Ru5Rh (space group Cm, no. 8) by DFT (r2SCAN) -> mean Bader atomic volume of ruthenium 13.5 Å^3, mean Bader atomic volume of rhodium 13.8 Å^3
Ca2Pt7CuP3 (space group I-4m2, no. 119) by DFT (r2SCAN) -> mean Bader atomic volume of calcium 12.1 Å^3, mean Bader atomic volume of platinum 19.6 Å^3, mean Bader atomic volume of copper 10.7 Å^3, mean Bader atomic volume of phosphorus 14.5 Å^3